Computed values

Crystal	Symmetry	System	Theory	Remark	Result
tetragonal rutile SnO$_{2}$	-	iron substituting for tin, charge 0, spin 2, about D2h symmetry, nucleus: Fe with 6 O at 1.91 to 2.06 Å, part of the defect and with the most spin	r2SCAN on HSE06 geometries	-	spin-up minus spin-down electron count in the atom's Voronoi cell 3.537 electrons
amorphous indium zinc oxide with an atomic In:Zn ratio of 1:3	-	In atom (bonded to 4 O at 2.07 to 2.09 Å), defect-free, melt-quenched sample 1	HSE06 on r2SCAN geometries	such values missed their lab check, which had only other elements; a learned potential made the glass; the sign means little, as η is near 1	¹¹⁵In NMR quadrupolar coupling parameter C_Q 149 MHz
Hf$_{2}$PdSb$_{3}$	#115	r²SCAN geometry	HSE06 + Boltzmann transport with a constant mean free path	the same calculation in r2SCAN missed its lab check; so anisotropic that a polycrystal's value can lie far from the mean	n$_{H}$(295 K) from the magnitude of the mean Hall coefficient 1.08 ×10²² cm⁻³; Hall mobility per nm of mean free path at 295 K 2.80 cm²/(V s)
the aqueous equilibrium [MoO3(OH)]⁻ + C2H4O3 ⇌ [MoO2(C2H2O3)(OH)(H2O)]⁻	-	ligand, in any protonation state: glycolate	LC-ωPBE-D3(BJ)/SMD//B3LYP-D4 with no outer waters	not checked against measurements, and ωB97M-V/SMD's mean absolute error on binding constants is 8.1 log units	common logarithm of the reaction equilibrium constant at 25 °C 1.5
dissociation of gaseous CH$_{2}$FCF$_{3}$ into CF$_{3}$ and CH$_{2}$F	-	parent molecule: 1,1,1,2-tetrafluoroethane	ωB97M-V//ωB97X-D3(BJ)	not checked against measurements	0 K bond dissociation energy 4.20 eV
V$_{2}$AlC	#194	copper in an interstitial position	optB86b-vdW on r2SCAN geometries	not checked against measurements	solution energy of Cu relative to bulk Cu 2.01 eV
amorphous In-Ga-Zn oxide (In:Ga:Zn = 1:1:4)	-	O atom (bonded to 1 In and 3 Zn; 3.76 Å from the defect) at an O vacancy holding two H (charge +2; as one H on metal and a hydroxyl; the missing O was bonded to 1 Ga and 2 Zn; nearest metals Ga at 1.8 Å, Zn at 1.9 Å, Zn at 2.9 Å, Ga at 3.3 Å and Zn at 3.4 Å)	r2SCAN meta-GGA	such values missed their lab check; a learned potential made the glass	¹⁷O quadrupole coupling C_Q (eQV_zz/h) 1.67 MHz; quadrupolar asymmetry 0.39
electron-induced dipolar dissociation of gaseous LaCl$_{2}$(SH) into Cl⁻ and LaCl(SH)⁺	-	-	r2SCAN-D4//ωB97X-D3(BJ)	not checked against measurements	reaction threshold energy from thermochemistry at 0 K 7.47 eV
argutite (GeO$_{2}$)	-	titanium substituting for germanium, most favourable atomic arrangement for each defect charge	HSE06 hybrid DFT	the supercell may bias an open shell's anisotropy; not checked against measurements	∂E^f/∂ε$_{biax}$, (001) plane, tensile ε > 0, q = -1, E$_{F}$ = VBM -78 meV/%; dE_f/dε (uniaxial stress ∥ [100], tensile ε > 0, q = -1, E$_{F}$ = E$_{VBM}$) -22 meV/%
free-standing wz-GaN(11-20) (bulk space group P6_3mc, thickness of 10 cation layers)	-	H$_{2}$O uptake: 4 per 29 Å² per face	LDA on r2SCAN+rVV10 geometries	not checked against measurements	total energy referenced to the bulk P63mc wurtzite crystal and isolated H$_{2}$O molecules (T = 0 K) -347.4 meV per cation
gas-phase reaction GeH3(OSiMe3) → GeH2 + SiMe3(OH)	-	-	ωB97M(2)//PBE0-D3(BJ)	not checked against measurements	ΔH$_{rxn}$ at 298 K 187.5 kJ/mol
amorphous Al2O3 with 7.2 OH per nm²	-	reaction C3H7O* + H* → iPrOH at a full inhibitor layer of isopropanol (bound by iPrOH + OH* → C3H7O* + H2O; 3.6 per nm²), 1.11 nm² cell	ωB97M-V//r2SCAN+rVV10	r2SCAN+rVV10 missed its lab check on layers' densities and losses; one patch of a glass that a learned potential made; the slab has a lower form	activation energy (E$_{act}$) 0.83 eV; energy of reaction to the adsorbed products 0.31 eV; energy change of reaction, with the gaseous product released from the surface 1.33 eV; by-product desorption energy 1.02 eV
a-InGaZnO$_{4}$:O_i	-	at a site where it rests at charge 0 as a peroxide ion, with O bonded to In at 2.24 Å, In at 2.25 Å, In at 2.30 Å, and O bonded to Ga at 2.09 Å, Ga at 2.32 Å	r2SCAN meta-GGA	a learned potential made the glass; not checked against measurements, and a related check on crystals missed; one site in one model	(2−/0) thermodynamic transition level above the valence band edge 0.44 eV
substitutional N at the O site in a-InGaZnO with In:Ga:Zn = 4:2:3	-	oxygen site, original nearest neighbors: Ga 1.80 Å, Zn 1.89 Å, In 2.14 Å	HSE06 (relaxed in HSE06)	a learned potential made the glass; not checked against measurements, and a related check on crystals missed; one site in one model	effective correlation energy U -0.27 eV
MgF$_{2}$(110) slab	-	reaction Mg* + 2 F* + 2 CH4(g) → Mg vacancy + Mg(CH3)2(g) + 2 HF(g) at a top Mg atom (originally bonded to 5 F), 1.58 nm² surface cell	ωB97M-V//r2SCAN+rVV10	r2SCAN+rVV10 missed its lab check on which materials etch	net reaction energy per atom removed 10.07 eV
an adlayer of CO on Al-terminated θ-CuAl2(001)	-	1.46 nm² cell	rev-vdW-DF2	the surface itself rearranges; at best metastable in rev-vdW-DF2; lies above a mixture of thinner and denser layers in rev-vdW-DF2	work function for an areal density of 8.2 adsorbates per nm² 4.26 eV; work function for an areal density of 13.7 adsorbates per nm² 5.04 eV
amorphous indium gallium zinc oxide with an atomic ratio of In:Ga:Zn = 1:2:1	-	Ga atom (with a share of the trapped electrons; neighbours O at 1.88, 1.91, 1.98 and 2.15 Å; nearest metal In at 2.79 Å; 3.64 Å from the defect) at interstitial H (charge -1; as a hydroxyl; nearest metals Zn at 2.5 Å, Zn at 2.5 Å, Zn at 2.5 Å, Ga at 3.2 Å and Ga at 3.2 Å)	r2SCAN meta-GGA	a learned potential made the glass; metals trap two of the electrons, and in HSE06 such forms are almost never as stable as charge +1; includes a lasting rearrangement of the glass	increase in s-electron count within the atomic sphere relative to the same atom without the defect 0.06
aqueous [Al(C3H5O3)(H2O)4]²⁺	-	octahedral, singlet, ligand bound by 1 alcohol OH and 1 carboxyl O, protonated at coordinated alcohol O; ligand, in any protonation state: L-lactate	ωB97M-V/SMD//B3LYP-D4 with no outer waters	-	Al charge in Knizia's intrinsic atomic orbital scheme 1.54 e; intrinsic atomic orbital charge on the L-lactate ligand -0.46 e; mean IAO partial charge on the H₂O ligands 0.23 e; net atomic charge of the most positive H from IAO population analysis 0.462 e
Cu3Au	Pm-3m	slip by 1/2[1-10] on (111), between atomic planes 2.12 Å apart, under 2% tensile biaxial strain in the plane	r2SCAN meta-GGA	not checked against measurements	unstable stacking-fault energy, relaxed only along the normal 576 mJ/m²; normalised shear displacement at the peak of the γ-line, out-of-plane relaxation only 0.53; maximum restoring stress, relaxation along the plane normal only 6.61 GPa; γ-surface energy at the full slip vector, atoms relaxed only perpendicular to the slip plane 152 mJ/m²
monoclinic HfO2	P21/c	N on O's site next to N on O's site, charge -1, spin 1/2, on the O site with 4 Hf at a mean 2.20 Å and the O site with 4 Hf at a mean 2.20 Å, about Ci symmetry, nucleus: O with 4 Hf at 2.14 to 2.26 Å, 2.78 Å from the atom with the most spin, mean of 2 alike	PBEsol on HSE06 geometries	this charge is never the stable one; the sign means little, as η is near 1	nuclear quadrupole coupling constant of ¹⁷O 0.65 MHz
amorphous In-Ga oxide (In:Ga = 1:5)	-	Ga atom (bonded to 4 O; 3.62 Å from the defect) at an O vacancy holding one H (charge -1; as H on metal; the missing O was bonded to 1 In and 2 Ga; nearest metals Ga at 1.9 Å, In at 2.0 Å, Ga at 2.4 Å, Ga at 3.4 Å and Ga at 3.6 Å)	r2SCAN meta-GGA	such values missed their lab check; a learned potential made the glass; metals trap two of the electrons, and in HSE06 such forms are almost never as stable as charge +1; the sign means little, as η is near 1	C_Q (e²qQ/h) of ⁷¹Ga 18.8 MHz; quadrupolar asymmetry 0.99
alpha-TeO$_{2}$	#92	tin substituting for tellurium	DD-RSH-CAM	a further charge may be stable	highest thermodynamically stable charge state 0.00 e; lowest stable charge state q -2 e
the reaction Ru(Cp)* + H* → Ru* + CpH* on Ru/Si-terminated CsCl-type RuSi(110)	-	-	harmonic transition-state theory on optB88-vdW//rev-vdW-DF2	the same calculation in rev-vdW-DF2 missed its lab check on barriers; the saddle is only one stage's, and another may be higher; DFT didn't follow the whole path	log10 of the forward reaction rate per site in s⁻¹ at unit coverages and 200 °C -17.6; log10 of the forward reaction rate per site in s⁻¹ at unit coverages and 300 °C -12.3; log10 of the forward reaction rate per site in s⁻¹ at unit coverages and 400 °C -8.7; base-10 logarithm of the per-site reverse rate constant in s⁻¹ at 300 °C and unit coverages 1.7
Si at the (11-22)[1-100] symmetric tilt grain boundary in hcp Ru	-	substituting for Ru, 1.06 solute atoms per nm²	r2SCAN + Landauer transport	this method missed its lab check on pure metals' clean boundaries; may not be converged	solute-induced increase in specific grain boundary resistance 0.089 fΩ m²; area-normalized resistance 0.481 fΩ m²; average reflection probability R 44.7 %; Landauer–Büttiker conductance per unit area 0.9295 ×10¹⁵ S/m²
gaseous dicobalt hexacarbonyl tert-butylacetylene (CCTBA)	-	C atom (bonded to O and Co; one of 6 alike), single molecule in vacuum	RPBE ΔSCF on r2SCAN+rVV10 geometries	-	C 1s ionization potential (IP, relative to vacuum, aligned to one experimental line) 292.82 eV; E$_{B}$(C 1s) − E$_{B}$(C 1s of C bonded to 4 H in gas-phase CH$_{4}$) 1.98 eV
N atom in an interstitial site at the Σ5 (210) symmetric tilt grain boundary with tilt axis [001] in L12 Al$_{3}$Sc	-	one segregated atom for every 1.12 nm² of boundary	RPBE	not checked against measurements	minimum segregation energy over all sites, referenced to an interstitial site in bulk Al$_{3}$Sc (negative = attractive) -0.70 eV
substrate-free Hf$_{0.5}$Zr$_{0.5}$O$_{2}$ film with a thickness of 8 cation layers, cut parallel to the (011) plane of the polar Pca21 crystal	-	c-axis polarization, alternating hafnium and zirconium planes, HCl uptake of 1 per 37 Å² per side	one-shot HSE06 on r2SCAN+rVV10 orbitals and geometries	not checked against measurements; includes the effect of the field from its faces' net charge; it may have no barrier to the lower form; only metastable	slab energy in excess of the bulk crystal and free HCl at 0 K, divided by the total area of both surfaces 0.765 J m-2; excess energy over the bulk monoclinic (P21/c) polymorph and free HCl molecules at 0 K 289.8 meV per cation
gas-phase reaction CdMe2 + HF → CdMeF + CH4	-	-	ωB97M(2)//PBE0-D3(BJ)	not checked against measurements	ΔH$_{rxn}$ at 298 K -84.9 kJ/mol
amorphous SiO$_{2}$ surface with an OH density of 4.1 nm⁻²	-	reaction O-H* + Hf(MeCp)2Me(OMe) → O-Hf(MeCp)2Me* + MeOH (Hf(MeCp)2Me(OMe) = methoxo(methyl)bis(methylcyclopentadienyl)hafnium) at a full inhibitor layer of (dimethylamino)trimethylsilane (bound by SiMe3(NMe2) + H* → SiC3H9* + C2H7N; 2.8 per nm²), 1.45 nm² supercell, gas pressure 10 Pa	transition-state theory on HSE06-D3(BJ)//r2SCAN+rVV10	not checked against measurements; a higher saddle may lie on the way; a spectator ligand has slipped on or left its metal; one patch of a glass that a learned potential made; the slab has a lower form; with estimated vibrations	log10(k$_{rev}$/s⁻¹) at 250 °C 10.2
Rh	Fm-3m	free-standing 0.76 nm thick (100) film, 4 atomic layers, with 6.9 F atoms/nm² adsorbed in an ordered layer on the top face	r2SCAN meta-GGA	not checked against measurements; magnetic here, unlike the bulk, perhaps spuriously	E$_{ads}$ per F atom (vs. ½ F$_{2}$, negative = exothermic, ZPE excluded) -3.02 eV
amorphous Ga-Zn oxide (Ga:Zn = 1:2)	-	O vacancy (charge +1; the missing O was bonded to 2 Ga and 1 Zn; nearest metals Ga at 1.7 Å, Zn at 1.9 Å, Zn at 2.5 Å, Ga at 3.2 Å and Zn at 3.6 Å)	HSE06 on r2SCAN geometries	not checked against measurements; a learned potential made the glass; this form is never the stable one in HSE06	standard deviation σ of the entire In, Ga and H hyperfine pattern in ESR 56.6 mT; rms EPR linewidth ΔB$_{rms}$ (whole pattern, In, Ga and H hyperfine structure, top-contributing nucleus left out) 1.5 mT; normalized participation ratio of the spin density (~160-atom cell) 0.044
bond-breaking step that turns adsorbed Al(CH$_{3}$)F into adsorbed Al(CH$_{3}$) plus fluorine adatom on Al/Rh-terminated RhAl(110)	-	-	rev-vdW-DF2	this method missed its lab check	E$_{a}$ from the adsorbed reactant 0.77 eV